DFT results

an adlayer of RuCp on Ru(10-11), 1.59 nm² cell / rev-vdW-DF2 (remark: not checked against measurements) / mean formation energy per adsorbate (4.4 per nm², against Ru(s), CH4(g) and H2(g)): 5.01 eV
layer of Cl adatoms on the (111) surface of Rh, A = 1.01 nm² / optB88-vdW//rev-vdW-DF2 / mean formation energy per adsorbate (1.0 per nm², against Cl2(g)): -2.15 eV / mean formation energy per adsorbate (3.0 per nm², against Cl2(g)): -2.15 eV / mean formation energy per adsorbate (4.0 per nm², against Cl2(g)): -2.14 eV / mean formation energy per adsorbate (6.0 per nm², against Cl2(g)): -2.04 eV / mean formation energy per adsorbate (7.0 per nm², against Cl2(g)): -1.98 eV / mean formation energy per adsorbate (7.9 per nm², against Cl2(g)): -1.88 eV
NH$_2$ overlayer on tetragonal MoSi$_2$(110) (mixed Mo/Si termination), A = 1.25 nm² / rev-vdW-DF2 (remark: not checked against measurements; the surface itself rearranges) / mean formation energy per adsorbate (11.2 per nm², against NH3(g) and H2(g)): -0.36 eV / mean formation energy per adsorbate (12.8 per nm², against NH3(g) and H2(g)): -0.27 eV / mean formation energy per adsorbate (14.4 per nm², against NH3(g) and H2(g)): -0.05 eV
layer of H adatoms on the (111) surface of Ir, A = 1.03 nm² / optB88-vdW//rev-vdW-DF2 / mean formation energy per adsorbate (1.0 per nm², against H2(g)): -0.47 eV / mean formation energy per adsorbate (3.9 per nm², against H2(g)): -0.46 eV / mean formation energy per adsorbate (5.8 per nm², against H2(g)): -0.45 eV / mean formation energy per adsorbate (7.8 per nm², against H2(g)): -0.44 eV / mean formation energy per adsorbate (9.7 per nm², against H2(g)): -0.43 eV / mean formation energy per adsorbate (11.6 per nm², against H2(g)): -0.42 eV
layer of Al adatoms on the (321) surface of Mo, A = 1.11 nm² / optB88-vdW//rev-vdW-DF2 (remark: not checked against measurements) / mean formation energy per adsorbate (0.9 per nm², against Al(s)): -1.30 eV / mean formation energy per adsorbate (5.4 per nm², against Al(s)): -1.44 eV / mean formation energy per adsorbate (10.8 per nm², against Al(s)): -1.15 eV / mean formation energy per adsorbate (16.2 per nm², against Al(s)): -0.81 eV
(110) facet of NiAl, Al/Ni-terminated, with adsorbed Al atoms, A = 0.94 nm² / RPBE//rev-vdW-DF2 (remark: not checked against measurements) / mean formation energy per adsorbate (1.1 per nm², against Al(s)): 0.33 eV / mean formation energy per adsorbate (12.8 per nm², against Al(s)): -0.21 eV
an adlayer of atomic Co on Co(0001), 0.85 nm² cell / optB88-vdW//rev-vdW-DF2 (remark: not checked against measurements; lies above a mixture of thinner and denser layers in rev-vdW-DF2) / mean formation energy per adsorbate (4.7 per nm², against Co(s)): 0.70 eV / mean formation energy per adsorbate (7.1 per nm², against Co(s)): 0.57 eV / mean formation energy per adsorbate (9.4 per nm², against Co(s)): 0.44 eV / mean formation energy per adsorbate (11.8 per nm², against Co(s)): 0.38 eV / mean formation energy per adsorbate (14.1 per nm², against Co(s)): 0.26 eV / mean formation energy per adsorbate (16.5 per nm², against Co(s)): 0.16 eV
an adlayer of acac on Ni(111), 0.85 nm² cell, acac: acetylacetonate / optB88-vdW//rev-vdW-DF2 (remark: not checked against measurements) / mean formation energy per adsorbate (1.2 per nm², against CH4(g), H2O(g) and H2(g)): 4.12 eV / mean formation energy per adsorbate (2.4 per nm², against CH4(g), H2O(g) and H2(g)): 4.18 eV / mean formation energy per adsorbate (3.5 per nm², against CH4(g), H2O(g) and H2(g)): 4.52 eV / mean formation energy per adsorbate (4.7 per nm², against CH4(g), H2O(g) and H2(g)): 4.94 eV